excess Al atom in non-crystalline GeO₂, q = +1 e, Fermi level in mid-gap, arithmetic mean over the global-minimum sites of the cells
functional: PBEsol on r2SCAN geometries
remark: not checked against measurements; a learned potential made the glass
dissolution energy relative to bulk Al: -4.19 eV
formation energy with μ_Al set to the energy of an isolated Al atom: -8.00 eV

amorphous SiO₂ surface with an OH density of 4.1 nm⁻², dichlorobis(cyclopentadienyl)hafnium adsorbed on a full inhibitor layer of acetic acid (bound by AcOH + OH* → C2H3O2* + H2O; 3.4 per nm²), 1.45 nm² surface unit cell, gas-phase pressure of 10 Pa
functional: transition-state theory on r2SCAN+rVV10
remark: not checked against measurements; one patch of a glass that a learned potential made; the slab has a lower form; with estimated vibrations
log10 θ_mol,eq (fractional, non-reactive) at 250 °C: -5.6

single Co adatom on the Ru_0.75Ni_0.25 top layer of Ru(0001)
functional: transition-state theory on r2SCAN+rVV10
remark: not checked against measurements; the added element's arrangement is assumed
site-to-site jump frequency per path along the easiest direction at 25 °C: 4.2e+08 s⁻¹
site-to-site jump frequency per path along the easiest direction at 100 °C: 2.5e+09 s⁻¹
site-to-site jump frequency per path along the easiest direction at 250 °C: 1.9e+10 s⁻¹
site-to-site jump frequency per path along the easiest direction at 400 °C: 5.8e+10 s⁻¹

ZnInGaO₄ (indium gallium zinc oxide) [R3m, no. 160], V_O, uncharged defect, oxygen position with 1 Ga and 3 Zn in the first shell, ordered lattice, mean over crystal directions
functional: PBEsol (partly with r2SCAN force constants) + T-matrix and Boltzmann transport
remark: the same calculation in r2SCAN missed its lab check; the real, disordered material conducts heat much less well; a lower structure may have been missed; this charge state may not be the stable one
critical defect density n_c for a 10% loss of lattice thermal conductivity (LTC) at room temperature: 2.1e+19 per cm³
critical defect density n_c for a 50% loss of lattice thermal conductivity (LTC) at room temperature: 5.2e+20 per cm³

Si(100)-(2×1), with one H on each dimer atom, band of the C-C stretch of CH3 bonded to C (mixed with the wag of CH2 bonded to C and Si; one mode per cell) at the reacting site after the step Si-H* + Si(nPr)(OMe)3 → Si-Si(nPr)(OMe)2* + MeOH, 1.2 nm² cell
functional: rev-vdW-DF2
remark: not checked against measurements; the product may have lower forms
integrated IR absorption intensity per cell, polarised along the surface normal: 0.0 km/mol

the gas-phase dissociative ionization e⁻ + HfCl(OH) → Hf(OH) + Cl⁺ + 2 e⁻
functional: r2SCAN-D4//ωB97X-D3(BJ)
remark: not checked against measurements; the spin-orbit correction may lower a closed shell slightly too much
minimum energy thermochemically required for the reaction at 0 K: 18.30 eV

pristine TiN(100), surface Ti atom (bonded to 5 N, and to O of the adsorbate; 0.1 Å below the adsorbate-free surface's top heavy atom; one of 4 alike) beside intact adsorbed Mo(CO)6, coverage = 0.86/nm2
functional: r2SCAN ΔSCF on r2SCAN+rVV10 geometries
remark: its lab check passed, but had no case like this
Ti 2p3/2 binding energy shift relative to the substrate peak: 0.21 eV
initial-state contribution to the Ti 2p3/2 core-level shift relative to the substrate peak: 0.30 eV
final-state component of the Ti 2p3/2 CLS (referenced to the substrate line): -0.09 eV

amorphous multicomponent oxide with In, Ga and Zn cations in a mole ratio of 1:4:1, Ga atom (with a share of the trapped electrons; neighbours O at 1.90, 1.90 and 1.91 Å; nearest metal Ga at 2.46 Å; 1.57 Å from the defect) at an O vacancy (charge 0; the missing O was bonded to 1 In and 2 Ga; nearest metals Ga at 1.3 Å, Ga at 1.6 Å, In at 2.2 Å, In at 3.4 Å and Ga at 3.4 Å)
functional: r2SCAN
remark: such values missed their lab check; a learned potential made the glass; the sign means little, as η is near 1
gallium-71 quadrupolar coupling C_Q: 19.1 MHz
electric field gradient asymmetry parameter: 0.88

gas-phase reaction BHF2 → BF2 + H
functional: a collision-limit estimate on ωB97M-V//PBE0-D3(BJ) with Lindemann falloff
remark: not checked against measurements
log10 of an upper bound on the rate constant in s⁻¹ at 300 °C, in 100 Pa of N₂: -29.3

Mo [Im-3m], La on Mo's site at the top of the slip by 1/2[1-11] on (110)
functional: r2SCAN
Q_Bader(La), site nearest the fault plane: 0.60 e
nearest-neighbour distance of La at the site closest to the fault plane: 2.786 angstrom
net atomic charge of La from Bader analysis, far from the fault: 0.40 e
shortest interatomic distance to La at a site far from the fault: 2.776 angstrom
defect relaxation volume away from the fault, in the bulk-like region: 8.6 Å^3

4-atom Cu cluster adsorbed on H-passivated Ge(100)-2×1, one H bonded to every dimer atom
functional: r2SCAN+rVV10
remark: this method missed its lab check; reactions weren't searched for, so a lower one may exist
energy of the surface-bond-breaking configuration relative to the lowest-energy intact configuration: -1.96 eV

amorphous HfO₂ surface with an OH density of 6.7 nm⁻², imidazole adsorbed, in-plane cell area 1.19 nm²
functional: transition-state theory on HSE06-D3(BJ)//r2SCAN+rVV10
remark: not checked against measurements; one patch of a glass that a learned potential made
Arrhenius activation energy of molecular desorption at 250 °C: 1.45 eV
log10 of the rate coefficient for molecular desorption in s⁻¹ at 150 °C: 0.4
log10 of the rate coefficient for molecular desorption in s⁻¹ at 250 °C: 3.7
log10 of the rate coefficient for molecular desorption in s⁻¹ at 350 °C: 5.9
log10 of the rate coefficient for molecular desorption in s⁻¹ at 450 °C: 7.5

Pd on Se's site in free-standing monolayer 2H-MoSe2
functional: HSE06
remark: such values missed their lab check
acceptor level (0/−1) above E_v: 1.79 eV
acceptor level (0/−1) below E_c: 0.19 eV
CTL (0/-1) w.r.t. vacuum: -3.94 eV

conversion of adsorbed Hf(NH)Br₂ to adsorbed Hf(HBr)NBr on the Hf/N-terminated HfN(100) surface
functional: r2SCAN+rVV10//rev-vdW-DF2
remark: this method puts whole depositions too far uphill; the program warned about an electronic state
ΔE of reaction with adsorbates at infinite separation: 3.12 eV

atomic Cl adsorbed on Si-terminated ZrSi2(021) (axes c < a < b)
functional: detailed balance with unit sticking on optB88-vdW//rev-vdW-DF2
remark: the same calculation in rev-vdW-DF2 missed its lab check on binding energies
log10(k_des/s⁻¹) at 200 °C: -26.6
log10(k_des/s⁻¹) at 300 °C: -19.5
log10(k_des/s⁻¹) at 400 °C: -14.5

gas-phase reaction V(NEt2)4 → V(NHEt)(NEt2)3 + C2H4
functional: transition-state theory on ωB97M(2)//PBE0-D3(BJ)
remark: not checked against measurements
lg(k∞/s⁻¹) at T = 200 °C: -16.5
lg(k∞/s⁻¹) at T = 300 °C: -11.3
lg(k∞/s⁻¹) at T = 400 °C: -7.6

SnCl₄ adsorbed on the bare (110) facet of W, coverage 0.88 per nm², reacted: split into Sn (on W) and 4 × Cl (on W), 4 Sn-Cl bonds opened
functional: r2SCAN+rVV10
Bader charge of the adsorbate, summed over its original atoms: -2.51 e
Δφ upon adsorption: -0.42 eV

amorphous multicomponent oxide with In, Ga and Zn cations in a mole ratio of 5:1:3, O atom (neighbours Ga at 1.84 Å (which has 4 O), In at 2.09 Å (5 O), In at 2.14 Å (6 O)), undefected host, quenched structure no. 2, broadening width 1 eV, energies corrected to reproduce the experimental peak in ZnO
functional: r2SCAN with half a core hole
remark: such values missed their lab check; a learned potential made the glass
O K-edge onset energy (σ = 0.25 Mb): 532.20 eV
E_centroid (O K-edge XAS, 528–548 eV): 538.40 eV
O K-edge XAS peak position (1st of 3 peaks): 534.3 eV
energy position of oxygen K-edge XANES peak 2 of 3: 536.8 eV
O K-edge absorption peak energy (3rd of 3 peaks): 539.6 eV

wurtzite zinc oxide [P6₃mc, no. 186], H in an interstitial position next to Sn on the Zn site (Hᵢ–Sn(Zn)), charge +1, Cs symmetry, local vibrational mode: the 2nd highest of 4, a bend or wag of H across its bond to O
functional: r2SCAN
ν_harm: 909 cm⁻¹
harmonic frequency with the defect's H replaced by D: 673 cm⁻¹
harmonic vibrational frequency with ¹⁸O substituted for ¹⁶O at an O site 0.97 Å from the defect H atom: 907 cm⁻¹

the gas-phase dissociative ionization e⁻ + SiH(NHtBu) → SiH + NHtBu⁺ (rearranged) + 2 e⁻
functional: CCSD(T)//ωB97X-D3(BJ)
remark: not checked against measurements
minimum energy thermochemically required for the reaction at 0 K: 9.38 eV

4H-silicon carbide, carbon divacancy (Va(C)–Va(C)), C_k–C_k site pair, M(q = -1) = 1 μ_B, M(q = -2) = 0 μ_B
functional: HSE06 + one-dimensional multiphonon theory
remark: such values missed their lab check badly, and real capture can be far faster
electron trapping cross-section at room temperature, direct multiphonon mechanism, trap charge -1 before capture: 1e-16 cm²
electron trapping cross-section at 150 K, direct multiphonon mechanism, trap charge -1 before capture: 3.2e-17 cm²
electron trapping cross-section at 450 K, direct multiphonon mechanism, trap charge -1 before capture: 1.5e-16 cm²
nonradiative electron capture coefficient at room temperature, direct multiphonon emission, for a center initially in charge state -1: 2e-09 cm³/s
local Arrhenius activation energy of the electron-capture cross-section σ_n at about 300 K, trap charge -1 before capture: 0.03 eV